{"formula": "reaction Al(CH3CH(CH2)CH3)* + H* → Al* + CH3CH(CH3)CH3* on Al-terminated Al3Ta(110)", "xc": "r2SCAN+rVV10//rev-vdW-DF2", "remark": "this method puts whole depositions too far uphill", "reaction energy for separately adsorbed reactants and products [eV]": -0.60}
{"formula": "conversion of adsorbed Ti(N(CH3)2)2Cl2 and AlH2 species into adsorbed Ti(N(CH3)2)2Cl and AlH2Cl species on γ-TiAl(110) with Al termination", "xc": "RPBE//rev-vdW-DF2", "remark": "this method puts whole depositions too far uphill; a bond is so stretched that an adsorbate may be little more than its pieces", "reaction energy for separately adsorbed reactants and products [eV]": -0.44}
{"formula": "CH3C(CH2)C(C)CH2* → CH2C(C)C(CH2)CH2* + H* on Ru(10-15)", "xc": "r2SCAN+rVV10//rev-vdW-DF2", "remark": "not checked against measurements", "reaction energy for separately adsorbed reactants and products [eV]": -0.15}
{"formula": "dissociation of adsorbed BO into adsorbed B and O on Co/Si-terminated CoSi(100)", "xc": "r2SCAN+rVV10//rev-vdW-DF2", "remark": "not checked against measurements; the slab's lower magnetic state isn't used", "reaction energy for separately adsorbed reactants and products [eV]": 1.39}
{"formula": "a-SiO2 (4.1 OH/nm²)", "case": "reaction [C7H17NO2Si]H* + HfCl4 → [C7H17NO2Si]HfCl3* + HCl at a full inhibitor layer of (3-aminopropyl)triethoxysilane (bound by APTES + H* → SiC7H18NO2* + C2H6O; 1.4 per nm²), cell footprint 1.45 nm²", "xc": "rev-vdW-DF2//r2SCAN+rVV10", "remark": "not checked against measurements; one patch of a glass that a learned potential made; the slab has a lower form", "ΔE, separated reactants → separated products [eV]": 0.72}
{"formula": "the reaction CH3C(O)O* + O* → CH2C(O)O* + OH* on Rh(111)", "xc": "optB88-vdW//rev-vdW-DF2", "remark": "not checked against measurements", "reaction energy for separately adsorbed reactants and products [eV]": 0.73}
{"formula": "reaction Mo((CH3)3CNH2)((CH3)3CN)(NH2)* → Mo((CH3)3CN)(NH2)* + (CH3)3CNH2* on Mo/N-terminated β-Mo2N(001)", "xc": "rev-vdW-DF2", "remark": "this method puts whole depositions too far uphill; the program warned about an electronic state", "reaction energy for separately adsorbed reactants and products [eV]": -0.53}
{"formula": "pristine Mo(110)", "case": "reaction MoOCl4 → MoOCl3* + Cl* at a full inhibitor layer of trimethoxy(propyl)silane (bound by Si(nPr)(OMe)3 → SiC5H13O2* + CH2O* + ½ H2; 2.0 per nm²), less one molecule per cell,, cell footprint 1.54 nm²", "xc": "rev-vdW-DF2//r2SCAN+rVV10", "remark": "not checked against measurements", "reaction energy before product desorption, relative to the separated reactants [eV]": -6.92}
{"formula": "a-HfO2 (6.7 OH/nm²)", "case": "reaction [C4H9O3P]H* + Hf(MeCp)2Me(OMe) → [C4H9O3P]Hf(MeCp)2(OMe)* + CH4 (Hf(MeCp)2Me(OMe) = methoxo(methyl)bis(methylcyclopentadienyl)hafnium) at a full inhibitor layer of butylphosphonic acid (bound by BuPO3H2 + OH* → PC4H10O3* + H2O; 3.3 per nm²), less one molecule per cell,, cell footprint 1.19 nm²", "xc": "optB88-vdW//r2SCAN+rVV10", "remark": "not checked against measurements; one patch of a glass that a learned potential made", "reaction energy before product desorption, relative to the separated reactants [eV]": -2.67, "ΔE, separated reactants → separated products [eV]": -2.37}
{"formula": "reaction cyclo[CH2CH2CH2CH2CHCH]* → cyclo[CH2CH2CH2CHCHCH]* + H* on Si-terminated TiSi(210) (axes b < c < a)", "xc": "optB88-vdW//rev-vdW-DF2", "remark": "not checked against measurements", "reaction energy for separately adsorbed reactants and products [eV]": 0.29}
{"formula": "pristine Cu(111)", "case": "reaction [C2H3O2]* + Hf(MeCp)2Me(OMe) → Me* + [C2H3O2]Hf(MeCp)2(OMe)* (Hf(MeCp)2Me(OMe) = methoxo(methyl)bis(methylcyclopentadienyl)hafnium) at a full inhibitor layer of acetic acid (bound by AcOH → C2H3O2* + ½ H2; 6.7 per nm²), cell footprint 1.48 nm²", "xc": "optB88-vdW//r2SCAN+rVV10", "remark": "not checked against measurements; a product has no bond to the surface, and might desorb", "reaction energy before product desorption, relative to the separated reactants [eV]": -1.04}
{"formula": "amorphous Si3N4 with 4.3 NH2 and 4.3 NH per nm²", "case": "etch step (*N)3SiF + H2O(g) → (*N)2SiF(OH) + *NH (H2O breaking the Si-N back bond), initial bond lengths at one Si site: Si–F 1.59 Å, Si–N 1.73, 1.76, 1.78 Å, cell area 1.16 nm²", "xc": "RPBE//r2SCAN+rVV10", "remark": "not checked against measurements; its edge-sharing tetrahedra may be unusually reactive; one patch of a glass that a learned potential made; one site of one small amorphous model; the surface is metastable, as it has a lower form", "reaction energy from the separated reactants to the product [eV]": -1.06}
{"formula": "surface reaction CH2C(O)O(ads) + O(ads) → CHC(O)O(ads) + OH(ads) on Ir(211)", "xc": "rev-vdW-DF2", "remark": "not checked against measurements", "reaction energy for separately adsorbed reactants and products [eV]": 0.15}
{"formula": "elementary step Ta(CH3O)(NH3)(ad) → Ta(NH3)(ad) + CH3O(ad) on ε-TaN(10-11) terminated by N atoms", "xc": "rev-vdW-DF2", "remark": "this method puts whole depositions too far uphill", "reaction energy for separately adsorbed reactants and products [eV]": 0.05}
{"formula": "elementary step Hf(NH2)I2* → Hf(NH)I2* + H* at the Hf/N-terminated (100) surface of HfN", "xc": "optB88-vdW//rev-vdW-DF2", "remark": "this method puts whole depositions too far uphill; the program warned about an electronic state", "reaction energy for separately adsorbed reactants and products [eV]": -0.45}
{"formula": "cyclo[CH(SiH)CHCHCHCH]* → Cp* + SiH* on Ni-terminated δ-Ni2Si(100) (* = adsorbed, axes b < a < c)", "xc": "RPBE//rev-vdW-DF2", "remark": "not checked against measurements", "reaction energy for separately adsorbed reactants and products [eV]": 0.11}
{"formula": "pristine W(110)", "case": "reaction C4H9* + H2 → C4H10 + H* at a full inhibitor layer of butanethiol (bound by BuSH → C4H9* + S* + ½ H2; 2.7 per nm²), cell footprint 1.48 nm²", "xc": "r2SCAN+rVV10", "remark": "this method missed its lab check on layers' densities and losses", "reaction energy before product desorption, relative to the separated reactants [eV]": -0.87, "ΔE, separated reactants → separated products [eV]": -0.31, "energy required to desorb the gaseous product [eV]": 0.55}
{"formula": "CH2NH* → CHNH* + H* on the Si-terminated C54-TiSi2(111) surface", "xc": "optB88-vdW//rev-vdW-DF2", "remark": "not checked against measurements", "reaction energy for separately adsorbed reactants and products [eV]": 0.10}
{"formula": "MeCp–SiI3 bond cleavage in adsorbed cyclo[C(CH3)(SiI3)CHCHCHCH] on Si-terminated PtSi(011) (both fragments adsorbed, axes b < a < c)", "xc": "r2SCAN+rVV10//rev-vdW-DF2", "remark": "not checked against measurements; a pose with a barely broken bond is lower", "reaction energy for separately adsorbed reactants and products [eV]": -0.98}
{"formula": "bare TiN(100)", "case": "reaction benzotriazole → C6H5N3* (with its ring open), 1.16 nm² cell", "xc": "rev-vdW-DF2//r2SCAN+rVV10", "remark": "not checked against measurements", "reaction energy before product desorption, relative to the separated reactants [eV]": -1.67}
{"formula": "elementary step CH3C(CH2)NH* → CH3C(CH2)N* + H* at the Ni/Si-terminated (111) surface of NiSi", "xc": "rev-vdW-DF2", "remark": "not checked against measurements", "reaction energy for separately adsorbed reactants and products [eV]": -0.07}
{"formula": "Si(111), with one F on each top Si atom", "case": "etch step (*Si)2SiF2 + H(g) → (*Si)SiHF2 + *Si• (H• breaking the Si-Si back bond; once the site has reacted with 1 F2), 1.15 nm² cell", "xc": "HSE06-D3(BJ)//r2SCAN+rVV10", "remark": "not checked against measurements; an adsorbed atom starts beneath the surface", "reaction energy from the separated reactants to the product [eV]": -1.47}
{"formula": "4H-SiC(000-1) with bilayer-height steps and H termination away from the reaction site", "case": "reaction SiH2(g) → SiH2* (addition to dangling bonds; the Si atom bridges the two sites) at an atom of a step's edge and a top atom bonded to it (bare Si and bare C), cell cross-section 2.62 nm² parallel to the surface", "xc": "ωB97M-V//r2SCAN+rVV10", "remark": "not checked against measurements; a structure isn't fully relaxed", "reaction energy relative to the separated reactants [eV]": -3.23}
{"formula": "the reaction N(CH3)2* → CH3NCH2* + H* on Al/Co-terminated CoAl(110)", "xc": "r2SCAN+rVV10//rev-vdW-DF2", "remark": "not checked against measurements; the slab's lower magnetic state isn't used", "reaction energy for separately adsorbed reactants and products [eV]": -1.00}
{"formula": "SiH2Cl_ads → SiH2_ads + Cl_ads on silicon-terminated TaSi2(10-12)", "xc": "RPBE//rev-vdW-DF2", "remark": "not checked against measurements", "reaction energy for separately adsorbed reactants and products [eV]": -0.32}
{"formula": "Si0.5Ge0.5(100)-(2×1), with one H on each dimer atom", "case": "etch step H(g) → H (on the site's neighbour Si), with none of the surface's bonds parted (the first reaction of H• near the Si-Si back bond of (*Si)2SiH2; once the site has reacted with 1 H2), at a site with one Si that starts bonded to Si at 2.35, Si at 2.36, Si at 2.39 and Ge at 2.41 Å, 1.22 nm² cell", "xc": "r2SCAN+rVV10", "remark": "not checked against measurements; one random arrangement of the alloy", "reaction energy from separated reactants to product [eV]": -0.80}
{"formula": "organosilicate glass (SiCOH) with CH3/Si = 2/3 (Si27C18O45H54 model)", "case": "reaction Si-CH3 + H2S → Si-SH + CH4 of one molecule with one Si-CH3 bond, one representative site, d(Si–C) = 1.83 Å, attacked Si bound to 3 O + 1 C, leaving C to 3 H + 1 Si, ∠Si–C–X = 109°, 110°, 113°", "xc": "r2SCAN+rVV10", "remark": "this method missed its lab check on reaction energies; the glass is a bond-switching model", "energy of reaction (referenced to the free gas and pristine glass, with the byproduct desorbed to the gas phase, negative when favorable) [eV]": -0.67}
{"formula": "reaction Ni(acac)2* → Ni(acac)* + acac* on Si-terminated NiSi2(111)", "case": "acac: acetylacetonate", "xc": "RPBE//rev-vdW-DF2", "remark": "this method puts whole depositions too far uphill", "reaction energy for separately adsorbed reactants and products [eV]": -1.58}
{"formula": "the reaction CNH2* → NH2* + C* on Al/Sc-terminated Al3Sc(111)", "xc": "rev-vdW-DF2", "remark": "not checked against measurements; an adsorbed atom has sunk below the surface", "reaction energy for separately adsorbed reactants and products [eV]": -1.28}